Computed values

V2AlC in P63/mmc, hexagonal, Ag replacing vanadium (Ag_V) by DFT (r2SCAN) -> local magnetic moment on Ag 0 μB, relaxation volume ΔV_rel 6.9 Å^3, minimum Ag-C distance 2.35 Å, minimum Ag-Al distance 2.53 Å, minimum Ag-V distance 2.92 Å
zincblende GaP in F-43m, cubic, Zn–vacancy complex (Zn_Ga–v_P), charge +1, spin 1/2, about C3v symmetry, nucleus: P with 4 Ga at 2.32 to 2.39 Å, 2.32 Å from the atom with the most spin, mean of 3 alike by hybrid DFT (HSE06) (remark: this charge is never the stable one) -> spin density integrated over the atom's Voronoi cell 0.023 electrons, N_s↑ − N_s↓ in the atom's PAW sphere 0.001 electrons, PAW-sphere p spin population of the atom 0.009 electrons, d-projected spin magnetization within the atom's PAW sphere 0.002 electrons
a-SiO2 with 4.1 surface OH sites per nm², band of the Si-O stretch of O bonded to Hf and Si (the lower in wavenumber of 2 such; one mode per cell) at the reacting site after the step (O)2Hf(NEtMe)2* + H2O → (O)2Hf(NEtMe)(OH)* + HNEtMe (earlier: Hf(NEtMe)4 binds at O-H and loses NEtMe as HNEtMe, then the grafted group loses NEtMe as HNEtMe to another O-H), 1.5 nm² cell by r²SCAN+rVV10 (remark: such values missed their lab check in r2SCAN+rVV10; one small patch, and a learned potential made the glass; the product may have lower forms) -> wave number (harmonic) 989 cm-1, harmonic wavenumber ν̃ of the deuterated analogue (D instead of H) 987 cm-1
the reaction Al(dmap)Cl* → AlCl* + dmap* on Al-terminated Ni2Al3(10-11), dmap: 1-dimethylamino-2-propoxide by optB88-vdW//rev-vdW-DF2 (remark: this method puts whole depositions too far uphill) -> reaction energy with each species adsorbed separately 0.02 eV
F(ads) on the Ru (10-10) facet, 1.4 F atoms/nm², most stable site by BEEF-vdW on rescaled rev-vdW-DF2 geometries (remark: the same calculation in rev-vdW-DF2 missed its lab check on pure metals) -> E_ads (F, ref. HF − ½ H2 gas), negative if exothermic -0.63 eV
O vacancy near the interface of SiO2 on Si3N4 (model 2), 3.2 Å into the amorphous SiO2 from interface 1, at a site bonded to 2 Si by hybrid DFT (HSE06) (remark: one site in one model; this method missed its lab check) -> U_eff = E(q+1) + E(q−1) − 2E(q) at q = +1 -1.51 eV, U_eff = E(q+1) + E(q−1) − 2E(q) at q = 0 4.70 eV
amorphous In-Ga-Zn oxide (In:Ga:Zn = 1:3:2), O atom (bonded to 2 Ga and 1 Zn; 2.87 Å from the defect) at an O vacancy holding two H (charge 0; as two H on metals; the missing O was bonded to 2 Ga and 2 Zn; nearest metals Zn at 1.9 Å, Ga at 2.0 Å, Ga at 2.1 Å, Zn at 2.4 Å and Zn at 3.4 Å) by HSE06 on r²SCAN geometries (remark: such values missed their lab check; a learned potential made the glass) -> electric quadrupole coupling constant C_Q of the O-17 nucleus 4.76 MHz
4H-SiC, Al–O complex (Al_Si–O_i), in its lowest form at each charge by DD-r²SCAN (remark: not checked against measurements) -> (0/−1) acceptor level above the valence band 1.58 eV, rate of change with pressure of E_T − E_V for the (0/-1) level 5 meV/GPa, rate of change with pressure of E_C − E_T for the (0/-1) level -2 meV/GPa
wurtzite-structure GaN with 8.33% of its cation sites occupied by In, (0001) film at +3% biaxial strain, one quasi-random Ga44In4N48 cell, lowest unconstrained path found for polarization reversal in 48 formula units by r²SCAN+rVV10 -> transition-state cell volume normalised by the number of cation sites 24.52 Å^3, lattice parameter ratio c/a of the transition-state structure 1.571, calculated band gap (at the transition state) 1.7 eV
alpha-Al2O3, C–Ga complex (C_Al–Ga_Al), in its lowest form at each charge by hybrid DFT (HSE06) (remark: not checked against measurements) -> lowest principal value of the force dipole tensor at defect charge q = +1, Fermi level at the top of the valence band (positive when it dilates the crystal) 1.4 eV, intermediate principal value of the elastic dipole tensor (positive = expansive) for charge state +1, Fermi level at the VBM 2.2 eV, highest elastic dipole principal value for the defect with charge +1, Fermi level at the top of the valence band (expansion positive) 19.9 eV
subsurface interstitial O under the stepped Ir(211) surface, the most weakly bound atom of an adsorbed layer of 5.5 O atoms/nm² (4 per cell), with the others left on the surface, most stable site 2.15 to 4.3 Å deep by BEEF-vdW on rescaled rev-vdW-DF2 geometries (remark: the same calculation in rev-vdW-DF2 missed its lab check on pure metals) -> E_rel with respect to O_ads 3.27 eV
diamond cubic Si, substitutional Mn dopant (Mn_Si), charge +1, 2 unpaired electrons, no free-carrier scattering, 1e20 defects/cm³ by HSE06 (partly with r²SCAN force constants) + T-matrix and Boltzmann transport (remark: the same calculation in r2SCAN missed its lab check on dopants that give free carriers; leaves out scattering by the defect's spin or reorientation; from a small supercell, whose images affect the defect strongly) -> κ_lat at 300 K with boundary scattering (L = 20 nm) 12.8 W/(m K), κ_lat at 300 K with boundary scattering (L = 100 nm) 23.4 W/(m K), κ_lat at 300 K with boundary scattering (L = 1000 nm) 36.0 W/(m K)
interstitial nitrogen just below the aluminum-terminated (100) surface of NiAl, the most weakly bound atom of an adsorbed layer of 10.6 N atoms/nm² (7 per cell), with the others left on the surface, most stable site 2.15 to 4.3 Å deep by rev-vdW-DF2 (remark: this method missed its lab check on pure metals) -> E_rel with respect to N_ads 2.85 eV
2H-WSe2 (P63/mmc) with Ti on 4.17% of the W sites (6.7×10²⁰ cm⁻³), bulk layered crystal, periodic array of neutral dopants, at the undoped r2SCAN+rVV10 lattice, no spin-orbit coupling by LAK on r²SCAN+rVV10 geometries (remark: not checked against measurements; its carriers are neither clearly free nor bound; the valence band edge is ill-defined) -> calculated centre of gravity of the minority-spin impurity band in the band gap above the top of the valence band 0.15 eV, calculated onset of the impurity band in the gap (minority spin, VBM set to zero) 0.09 eV, calculated minority-spin in-gap impurity band maximum above the valence band edge 0.27 eV, percentage occupancy of the spin-down (minority) impurity band in the gap 0.0 %, Ti contribution to the minority-spin impurity band in the band gap 16 %, percentage of the dopant-induced minority-spin band in the gap residing on the atoms next to titanium 11 %
antiparallel bilayer of H-WTe2 on ZrS2 in AbC CbC stacking, sites lettered from the bottom, anions in capitals, strained to a common lattice by optB86b-vdW (remark: not checked against measurements; rough, as the gap is nearly or fully closed; sensitive to the choice of valence shells) -> energy relative to AbC AcA stacking 90.18 meV per unit cell, interlayer spacing d (between the facing atomic planes) 3.716 Å
β-Si3N4, interstitial P atom (P_i), charge +2, 1 unpaired electron, no free-carrier scattering, 1e20 defects/cm³, 300 K, relaxation-time approximation by r²SCAN + T-matrix and Boltzmann transport (remark: this method missed its lab check on dopants that give free carriers; the defect's scattering is probably a little low; leaves out scattering by the defect's spin or reorientation; this method makes the pure crystal's conductivity far too high) -> phonon frequency f_50 at 50% of the accumulated κ_ph 3.5 THz, phonon mean free path ℓ at which the normalised accumulated κ is 50% 270 nm
reaction Ni(acac)2* + H* → Ni(acac)* + Hacac* on Ni/Si-terminated NiSi(010) (axes b < a < c), Hacac: acetylacetone (enol), acac: acetylacetonate by harmonic transition-state theory on rev-vdW-DF2 (remark: this method missed its lab check on barriers; the surface itself rearranges; only an estimate, as no saddle converged) -> log10 of the site-normalized backward rate constant in s⁻¹ at unit coverages, 300 °C 2.9
amorphous SiOCN with 11% H (modelled as Si40O40N18C10H14), reaction Si-C + HBr → Si-Br + H-C of one molecule with one Si-C bond, mean over 3 typical bonds by r²SCAN+rVV10 (remark: barely checked against measurements; the glass is a bond-switching model; probably about 0.2 eV too low, to judge by coupled cluster on molecules; many such bonds gave no path; at some sites a higher saddle may lie on the way) -> transition-state energy relative to the gas-phase molecule and pristine glass 1.83 eV, E_a (from the molecule's lowest state next to the bond) 2.41 eV
reaction W(CH3)6(g) + SiH3N(CH3)2(g) → W(N(CH3)2)(CH3)5(g) + SiH3CH3(g) (ligand exchange) by r²SCAN-D4//ωB97X-D3(BJ) (remark: not checked against measurements) -> ΔH‡(298 K) relative to separated reactants on the singlet surface 150.2 kJ mol⁻¹
(0001)-cut slab of B4 (wurtzite, P63mc) ZnO with 7 cationic layers and vacuum on both sides, 2×2 cell, with 2 × (OH⁻ added on the positive face and H⁺ added on the negative face), doped with 1 Ca for Zn per 36 Å² cell, dopants in the outermost cation layer at the polarization's negative face by one-shot HSE06 on r²SCAN+rVV10 orbitals and geometries (remark: not checked against measurements; sensitive to the arrangement of H; the k-mesh can miss a band edge) -> ionization potential of the positively poled surface 5.31 eV, ionization potential of the negatively polarized surface 5.69 eV, electron affinity χ of the positively poled surface 2.70 eV, electron affinity (EA) on the face with negative polarisation charge 3.08 eV, calculated band gap (counting any surface states) 2.6 eV
SrZrO3 perovskite (1 Ca_Zr + 1 O vacancy per 8 f.u.), lowest arrangement found, stress-free, space group P1 by DFT (PBEsol) (remark: not checked against measurements) -> ω_min of the optical phonons at Γ (39-atom cell, nonanalytic term excluded) 38 cm-1, max. optical phonon freq. at Γ (39-atom cell, no NAC) 787 cm-1
H2 adsorbed on hydroxylated bixbyite Y2O3(111) with 3.1 × 10¹⁴ bridging OH per cm², coverage 0.52 per nm², intact by ωB97M-V//r²SCAN+rVV10 (remark: not checked against measurements) -> adsorption energy E_ads (negative = exothermic) -0.14 eV
a free-standing (011) film of 16 cation layers cut from polar orthorhombic (Pca21) Hf0.5Zr0.5O2, polar axis c, Hf and Zr in alternate planes, bare by r²SCAN+rVV10 (remark: this method missed its lab check; it may have no barrier to the lower form; only metastable) -> percent change in the distance between cation planes 1 and 2 with respect to the bulk (counting from the positively polarized surface) -25.0 %, percent change in the distance between cation planes 2 and 3 with respect to the bulk (counting from the positively polarized surface) 15.4 %, percent change in the distance between cation planes 3 and 4 with respect to the bulk (counting from the positively polarized surface) -4.5 %, percent change in the distance between cation planes 4 and 5 with respect to the bulk (counting from the positively polarized surface) 3.4 %, percent change in the distance between cation planes 5 and 6 with respect to the bulk (counting from the positively polarized surface) -0.7 %, percent change in the distance between cation planes 6 and 7 with respect to the bulk (counting from the positively polarized surface) 0.9 %
a-Ga-Zn-O (cation ratio Ga:Zn = 1:1), O atom (of a hydroxyl; neighbours Zn at 2.01 Å (which has 3 O), Ga at 2.03 Å (4 O), Zn at 2.07 Å (4 O); H at 1.015 Å; 1.01 Å from the defect) at interstitial H (charge -1; as a hydroxyl; nearest metals Zn at 2.4 Å, Zn at 2.5 Å, Ga at 2.6 Å, Zn at 2.7 Å and Ga at 2.9 Å) by LAK ΔSCF on r²SCAN geometries (remark: a learned potential made the glass; metals trap two of the electrons; without the cell's charged background, about 0.2 eV higher per unit of positive charge) -> ΔBE(O 1s) relative to the O mean in the defect-free film 0.59 eV